Calculated properties

Within HSE06, Zr substituting for Nb (site 2 of 4) in TiTaNb6 [Amm2] (1 in 24) is found to have a N(E) within ~0.4 eV of E_F of 1.090 states/eV per atom.
the tetragonal CaGe6Ni4(001) surface [I-42m, No. 121] (slab thickness = 8.7 Å) was studied in PBEsol, where its E_vac − E_F equals 4.53 eV.